Simulation summary

At the DFT (r2SCAN) level, a sheet of BiSbTa2Se8 (remark: doubtful: it includes the strain energy of another functional's geometry) shows a ΔE_mix vs. isostructural 2D SbTaSe4 and 2D BiTaSe4 of 1.259 meV/atom.